Computed values

| formula | symmetry | system | method | remark | net unpaired spin inside the atomic Voronoi polyhedron [electrons] |
|---|---|---|---|---|---|
| HfO2 | Pca21 | Sc on Hf's site, charge +1, spin 1, about C1 symmetry, nucleus: Hf with 7 O at 2.02 to 2.25 Å, 2.25 Å from the atom with the most spin | DD-PBE0 on HSE06 geometries | a lower, rearranged state exists; the electron may be partly the host's own | -0.012 |
| 4H-SiC | P63mc | vanadium (V, which isn't a vacancy) on Si's site, 4H polytype, charge -1, spin 1, on the quasi-cubic site of Si, about C3v symmetry, nucleus: Si with 4 C at 1.85 to 1.91 Å, 3.05 Å from the atom with the most spin, mean of 3 alike | r2SCAN on HSE06 geometries | - | 0.009 |